Calculated properties

HISS gives V_O + 2 H near the amorphous SiO2/amorphous InGaZnO4 interface, model 2 (1.3 Å from interface 2 on the amorphous InGaZnO4 side) (remark: one site in one model; one charge is only metastable; the glass itself may hold the carrier; the same calculation in HSE06 missed its lab check) an Et − Ev (+2/0), a-InGaZnO4 of 4.05 eV.
HSE predicts that an O vacancy with added H and F near the interface of amorphous Al2O3 on amorphous InGaZnO4 (0.4 Å from interface 2 on the amorphous Al2O3 side) (remark: one site in one model; one charge is only metastable; includes a wider rearrangement of the stack; this method missed its lab check) has an Et − Ev (+2/+1), a-InGaZnO4 of 3.48 eV and an Et − Ev (+2/0), a-InGaZnO4 of 2.93 eV.